When WF6 adsorbed on bare diamond(100), with symmetric dimers (2×1) (coverage 0.99 per nm², reacted: split into WF4 (on C) and 2 × F (on C), 2 W-F bonds opened) is calculated with ωB97M-V//r2SCAN+rVV10 (remark: the same calculation in r2SCAN+rVV10 missed its lab check; other products may be lower), the reactive chemisorption energy, gas-phase reference (negative = exothermic) is -2.37 eV.

When HBr adsorbed on α-cristobalite SiO2(101) with 4.9 OCH3 per nm² (coverage 0.61 per nm², reacted: split into CH3Br (with CH3 from the surface, unbound) and H (on O), 1 Br-H bond opened) is calculated with rev-vdW-DF2//r2SCAN+rVV10 (remark: not checked against measurements; other products may be lower), the reactive chemisorption energy, gas-phase reference (negative = exothermic) is -0.72 eV.